At the rev-vdW-DF2//r2SCAN+rVV10 level, the reaction O-H* + AlEt3 → O-AlEt2* + C2H6 (first ligand exchange) on amorphous HfO2 with 6.7 OH per nm² (1.19 nm² cell) (remark: not checked against measurements; one patch of a glass that a learned potential made) shows an adsorption energy before reaction (negative if bound) of -1.66 eV, a reaction energy from separated reactants to separated products of -2.99 eV, an energy of reaction from isolated reactants to isolated products, at the best site identified of -3.24 eV, an energy of reaction from isolated reactants to adsorbed products, before any product desorbs of -3.28 eV and a desorption energy of the gaseous product of 0.28 eV. According to ωB97M-V/SMD//B3LYP-D4, the aqueous oxidation of the Si-Ge bond of Si(GeH3)(OH)2-GeH3 (a cluster model of SiGe) by Cl2 (3 further explicit waters, etchant at 1 mol/L, one-step oxidation) (remark: this method missed its lab check) has an electronic energy of the pre-reaction complex with respect to the separated reactants of -47.0 kJ mol⁻¹, an electronic energy of the transition state relative to the separated reactants (Si-Cl forms, Ge-Cl forms, Si-Ge breaks and Cl-Cl breaks) of 11.9 kJ/mol and a product complex (PC) electronic energy relative to infinitely separated reactants of -438.2 kJ mol⁻¹. At the r2SCAN+rVV10 on rescaled rev-vdW-DF2 geometries level, B diffusion from a deeper to a shallower site at Al/Ni-terminated NiAl(110) (1.4 B atoms/nm², from the lowest-energy site at a depth of 2.15–4.3 Å to the lowest-energy site within 2.15 Å below the surface) (remark: not checked against measurements; a whole plane shifted sideways, so it may depend on the slab's size) shows a ZPE-uncorrected overall barrier of 0.05 eV. At the CCSD(T)//ωB97X-D3(BJ) level, dissociative ionization of gas-phase NiHF by electron impact to give NiH⁺ + F + 2e⁻ (remark: not checked against measurements) shows a thermochemical reaction threshold ΔE(0 K) of 12.97 eV. At the transition-state theory on optB88-vdW//r2SCAN+rVV10 level, MoCl5 adsorbed on a full inhibitor layer of bis(dimethylamino)dimethylsilane (bound by SiMe2(NMe2)2 + 2 H* → SiC4H13N* + C2H7N; 2.0 per nm²) on native oxide of tungsten, modeled as amorphous WO<sub>3</sub> with 4.1 OH per nm² (supercell area of 1.46 nm²) (remark: not checked against measurements; one patch of a glass that a learned potential made; other bonds change too; with estimated vibrations) shows an Arrhenius E<sub>a</sub> for molecular desorption at 400 °C of 0.70 eV, a decadic logarithm of the molecular desorption rate constant in s⁻¹ at 250 °C of 9.8, a decadic logarithm of the molecular desorption rate constant in s⁻¹ at 400 °C of 11.3 and a decadic logarithm of the molecular desorption rate constant in s⁻¹ at 550 °C of 12.2. At the DFT (r2SCAN) level, an O atom (bonded to 1 In and 3 Zn; 3.33 Å from the defect) at an O vacancy holding two H (charge +2; as one H on metal and a hydroxyl; the missing O was bonded to 2 In and 2 Zn; nearest metals In at 2.2 Å, In at 2.6 Å, Zn at 2.7 Å, Zn at 3.0 Å and In at 3.8 Å) in amorphous In-Ga-Zn-O (In:Ga:Zn = 2:1:2) (remark: not checked against measurements; a learned potential made the glass; the structure isn't a minimum in HSE06; without the cell's charged background, about 0.2 eV higher per unit of positive charge; with the core hole its sign may differ) shows an O 1s BE shift (initial state only) vs. mean O BE of the defect-free film of -0.18 eV and a defect-induced initial-state shift in the O 1s binding energy of the same atom of 0.01 eV. According to DFT (r2SCAN), a regular Si atom (as a self-trapping site) near the interface of monoclinic HfO2(001) on amorphous SiO2 (layer: amorphous SiO<sub>2</sub>, distance from interface 1: 0.6 Å, bonded atoms: 4 O) (remark: one site in one model; one charge is only metastable; the carrier is trapped on other atoms nearby; the same calculation in HSE06 missed its lab check) has a (0/-1) charge transition level above the VBM of monoclinic HfO<sub>2</sub> of 4.84 eV. According to r2SCAN+rVV10//rev-vdW-DF2, the reaction 3 RhCl(PF3)2(g) + 11/2 SiH4(g) → Rh3Si4(s) + 6 PF3(g) + 3/2 SiCl2(g) + 11 H2(g) (remark: this method missed its lab check, putting depositions too far uphill) has a ΔE<sub>rxn</sub> (electronic) of -4.68 eV, a reaction Gibbs energy at 200 °C with all gaseous species at partial pressures of 1 bar of -11.18 eV, a reaction Gibbs energy at 300 °C with all gaseous species at partial pressures of 1 bar of -12.37 eV and a reaction Gibbs energy at 400 °C with all gaseous species at partial pressures of 1 bar of -13.58 eV. According to DFT (r2SCAN), an O atom (bonded to 2 Ga and 2 Zn at 1.87 to 2.07 Å) in amorphous InGaZnO4 (cooled at 3 K/ps) (defect-free, quenched sample 4) (remark: such values missed their lab check; a learned potential made the glass) has a C_Q (e²qQ/h) of ¹⁷O of 2.93 MHz and an EFG asymmetry parameter η of 0.76. According to hybrid DFT (HSE06), P21/c Hf<sub>0.5</sub>Zr<sub>0.5</sub>O<sub>2</sub> with 6.25% of the cations replaced by Gd and 6.25% by Ta (relaxed lattice parameters and positions (zero stress), one Hf<sub>14</sub>Zr<sub>14</sub>Gd<sub>2</sub>Ta<sub>2</sub>O<sub>64</sub> SQS, no configurational averaging) (remark: not checked against measurements; 4f levels left out) has a calculated VBM–CBM gap (counting any defect levels) of 5.17 eV. According to HISS, V_O near the a-Al<sub>2</sub>O<sub>3</sub>/a-SiO<sub>2</sub> interface (layer: amorphous Al<sub>2</sub>O<sub>3</sub>, distance from interface 2: 1.2 Å, bonded atoms: 2 Al) (remark: one site in one model; includes a wider rearrangement of the stack; not converged with the cell's size; a lower structure may be missing; the same calculation in HSE06 missed its lab check) has a defect effective U parameter centered on charge state +1 of -0.78 eV. According to ωB97M-V//ωB97X-D3(BJ), the gas-phase dissociative electron attachment e⁻ + Si(vinyl) → Si + C2H3⁻ (remark: not checked against measurements) has a thermochemical reaction threshold ΔE(0 K) of 2.82 eV. At the r2SCAN+rVV10 level, perovskite-type BaTiO<sub>3</sub> ((110) film, biaxial ε<sub>∥</sub> = +2%, SG Cm, pc axes a ≤ b) (remark: not checked against measurements) shows an average polar displacement of Ti along a of 0.125 Å, a polar displacement parallel to b averaged over titanium sites of 0.124 Å and an average polar shift of Ti in the c direction of 0.156 Å. According to r2SCAN ΔSCF on r2SCAN+rVV10 geometries, a C atom (bonded to 2 C and N) of intact adsorbed aniline on clean Si-Co-Si trilayer-terminated CoSi<sub>2</sub>(111) (surface coverage 0.91 nm⁻²) (remark: not checked against measurements) has a core-level C 1s binding-energy shift (relative to C bonded to N and 2 C in gaseous aniline, after adding the adsorbate-free surface's work function) of -0.27 eV, an initial-state part of the C 1s shift (relative to C bonded to N and 2 C in gaseous aniline, after adding the adsorbate-free surface's work function) of 1.92 eV and a final-state (screening) part of the C 1s shift (relative to C bonded to N and 2 C in gaseous aniline, after adding the adsorbate-free surface's work function) of -2.19 eV. At the r2SCAN + transition-state theory with a kT/h prefactor level, V_O near the a-HfO<sub>2</sub>/a-In<sub>3</sub>GaZn<sub>2</sub>O<sub>8</sub> interface (1.4 Å into the amorphous HfO2 from interface 2, total charge +2, reaction: H in the O vacancy + H on a nearby anion → the vacancy + H2) (remark: one path at one site in one model; the H2 is bound to the site; an end point may not be fully relaxed; may include a change elsewhere in the stack; the path dips below its start; not checked against measurements) shows a log10(k<sub>f</sub>/s⁻¹) with zero-point energy correction at 125 °C of -1.6 and a log10(k<sub>f</sub>/s⁻¹) with zero-point energy correction at 400 °C of 4.5. At the r2SCAN+rVV10 level, a parallel bilayer of SnSe2 on ZrSe2 with its upper layer shifted 5/12 of the cell's long diagonal from AbC CaB stacking (sites lettered from the bottom, anions in capitals, strained to a common lattice, AbC AbC is at 1/3) (remark: not checked against measurements) shows an E<sub>rel</sub> (reference: AbC AbC stacking) of 11.19 meV per unit cell, a perpendicular distance between facing atomic planes of neighbouring layers of 3.166 Å and a potential step (top vacuum minus bottom vacuum) of 1.9 mV. According to harmonic transition-state theory on rev-vdW-DF2, AlHCl<sub>2</sub>(ads) → AlHCl(ads) + Cl(ads) on Al-terminated Al<sub>3</sub>Ta(110) (remark: this method missed its lab check on barriers) has a log10 k<sub>fwd</sub> (s⁻¹) at 200 °C of 7.1, a log10 k<sub>fwd</sub> (s⁻¹) at 300 °C of 8.1, a log10 k<sub>fwd</sub> (s⁻¹) at 400 °C of 8.8, a log10(k<sub>rev</sub>/s⁻¹) at 300 °C, per site at unit coverages of 12.6 and a log10 of the reaction probability per gas-surface collision at 300 °C of 0.0. According to r2SCAN with semicore states, a Zn atom (bonded to 5 O at 1.94 to 2.41 Å) in amorphous In-Ga-Zn-O (In:Ga:Zn = 1:3:2) (quenched, defect-free, sample ID 5) (remark: such values missed their lab check; a learned potential made the glass) has a ⁶⁷Zn NQCC (C_Q) of 19.8 MHz. According to rev-vdW-DF2//r2SCAN+rVV10, the reaction SiCl2(g) + Cl* → SiCl3* (insertion in a surface bond) at a surface Ge atom next to Si on Si(001)-2x1:Cl (surface supercell of 2.36 nm²) (remark: not checked against measurements) has a surface reaction barrier from the adsorbed reactant, E<sub>act</sub> of 0.24 eV, a ΔE<sub>TS</sub> with reactants at infinite separation as reference of -0.05 eV, an activation energy for the back reaction of 1.61 eV and an overall barrier height, largest energy difference between any state and a later, higher one of 0.24 eV. According to ωB97X-D3(BJ), gaseous Zr(NMe2)⁻ (triplet, anion of: (dimethylamido)zirconium) has an E<sub>ZPE</sub> of 2.178 eV. At the HSE06 on r2SCAN geometries level, an O atom (bonded to 2 In and 2 Zn; 3.18 Å from the defect) at an O vacancy holding two H (charge 0; as two H on metals; the missing O was bonded to 2 In and 2 Zn; nearest metals Zn at 2.0 Å, In at 2.1 Å, In at 2.2 Å, Zn at 2.5 Å and Zn at 3.4 Å) in amorphous In-Ga-Zn-O (In:Ga:Zn = 2:1:1) (remark: such values missed their lab check; a learned potential made the glass) shows a C_Q (e²qQ/h) of ¹⁷O of -3.87 MHz. At the scalar-relativistic r2SCAN level, the Sc + In system (two neutral atoms in free space) (lowest-lying electronic state obtained) shows an energy spacing of the two most stable electronic configurations identified at an interatomic distance of 1 Å of 0.88 eV, an energy spacing of the two most stable electronic configurations identified at an interatomic distance of 1.1 Å of 0.72 eV, an energy spacing of the two most stable electronic configurations identified at an interatomic distance of 1.2 Å of 0.36 eV, an energy spacing of the two most stable electronic configurations identified at an interatomic distance of 1.3 Å of 0.14 eV, an energy spacing of the two most stable electronic configurations identified at an interatomic distance of 1.4 Å of 0.17 eV and an energy spacing of the two most stable electronic configurations identified at an interatomic distance of 1.5 Å of 0.10 eV. According to DD-r2SCAN, As on Si's site in beta-Si3N4 (space group P63/m) (net spin 0 μB at charge +1 and 1 μB at charge 0) (remark: one charge is never the lowest (negative U)) has a (+1/0) thermodynamic transition level above the valence band edge of 4.23 eV and a (+1/0) thermodynamic transition level below the conduction band edge of 2.72 eV. At the scalar-relativistic CCSD(T) level, an isolated O⁰–O⁰ atom pair (classical trajectories on the repulsive branch of the lowest potential curve found, at the stated c.m. energy) (remark: not checked against measurements; less sure, as one determinant describes the pair poorly; the basis may hold a barely bound electron too tightly) shows a momentum-transport cross section for collisions at 100 eV of 1.22 Å², a momentum-transport cross section for collisions at 300 eV of 0.696 Å², a momentum-transport cross section for collisions at 1000 eV of 0.295 Å² and a momentum-transport cross section for collisions at 3000 eV of 0.101 Å². According to r2SCAN+rVV10, Al-doped polar orthorhombic ZrO<sub>2</sub> (Pca2₁) with Al on 6.25% of cation sites and charge-compensating vacancies on 1.56% of O sites ((001) thin film, +2% epitaxial strain, one Zr<sub>30</sub>Al<sub>2</sub>O<sub>63</sub> SQS supercell, lowest unconstrained path found for ferroelectric switching of 32 f.u.) (remark: the polar phase is strongly distorted) has an average volume per cation in the transition-state structure of 34.66 Å³ and a calculated VBM–CBM gap (at the transition state) of 4.10 eV. According to harmonic transition-state theory on RPBE//rev-vdW-DF2, N(CH<sub>3</sub>)<sub>3</sub>* + O* -> CH<sub>3</sub>N(CH<sub>2</sub>)CH<sub>3</sub>* + OH* on Ru (0001) has a log10 k<sub>fwd</sub> (s⁻¹ per site, unit coverages) at 200 °C of -4.0, a log10 k<sub>fwd</sub> (s⁻¹ per site, unit coverages) at 300 °C of -1.1, a log10 k<sub>fwd</sub> (s⁻¹ per site, unit coverages) at 400 °C of 0.9 and a log10(k<sub>rev</sub>/s⁻¹) at 300 °C, per site at unit coverages of 2.9. At the DFT (r2SCAN) level, an O vacancy with added Se near the interface of amorphous Al2O3 on amorphous InGaZnO4 (0.6 Å into the amorphous Al2O3 from interface 1) (remark: one site in one model; a metastable level in HSE06; includes a wider rearrangement of the stack; the same calculation in HSE06 missed its lab check) shows an E<sub>t</sub> − E<sub>v</sub> (+3/+2), a-InGaZnO<sub>4</sub> of 0.40 eV and an E<sub>t</sub> − E<sub>v</sub> (+1/0), a-InGaZnO<sub>4</sub> of 1.09 eV. At the scalar-relativistic MP2 level, the Y + Sn system (two neutral atoms in free space) (lowest state found, E(AB) − E(A) − E(B)) (remark: not checked against measurements) shows a pair potential V(r) at r = 1.5 Å of 33.24 eV, a pair potential V(r) at r = 1.6 Å of 22.28 eV, a pair potential V(r) at r = 1.8 Å of 9.499 eV, a pair potential V(r) at r = 2 Å of 3.348 eV, a pair potential V(r) at r = 2.2 Å of 0.468 eV and a pair potential V(r) at r = 2.4 Å of -0.555 eV. At the hybrid DFT (HSE06) level, tetragonal (P42/nmc) ZrO2 with Gd on 6.25% of the cation sites, Sc on 6.25% of the cation sites and compensating vacancies on 3.12% of the O sites (stress-free, one quasi-random Zr28Gd2Sc2O62 cell) (remark: not checked against measurements; the tetragonal cell is distorted, and is tetragonal only on average) shows an ε<sub>∞</sub> (mean) of 4.63. According to CCSD(T) with measured sublimation enthalpies, the reaction Ir(acac)(CO)2(g) → Ir(s) + 2 CH2CO(g) + 1/2 C2H2(g) + 2 CO(g) + H2(g) (acac: acetylacetonate) has a change in enthalpy on reaction, ΔH, at 298 K of 4.96 eV. At the r2SCAN+rVV10 level, the reaction Si-N + H2O → Si-OH + H-N of one molecule with one Si-N bond in Si<sub>44</sub>N<sub>62</sub>H<sub>26</sub> supercell representing amorphous SiN:H with 20 at% H (representative scissile bond of 1.76 Å, attacked Si center 4-fold coordinated by N, departing N 3-fold by Si, angled 120° and 122° from that bond) (remark: the glass is a bond-switching model) shows a calculated zone-centre energy gap of the cell prior to the molecule's arrival of 4.42 eV and a calculated cell bandgap at the Γ point with the molecule adjacent, prior to reaction of 4.46 eV. According to harmonic transition-state theory on rev-vdW-DF2, the reaction Al(C2H5)3Cl* + RhCl2* → Al(C2H5)2Cl* + Rh(C2H5)Cl2* on Al/Rh-terminated RhAl(110) (remark: this method missed its lab check on barriers; the saddle is only one stage's, and another may be higher; DFT didn't follow the whole path) has a log10 k<sub>fwd</sub> (s⁻¹ per site, unit coverages) at 200 °C of 5.6, a log10 k<sub>fwd</sub> (s⁻¹ per site, unit coverages) at 300 °C of 6.9, a log10 k<sub>fwd</sub> (s⁻¹ per site, unit coverages) at 400 °C of 7.9 and a log10(k<sub>rev</sub>/s⁻¹) at 300 °C, per site at unit coverages of 1.2.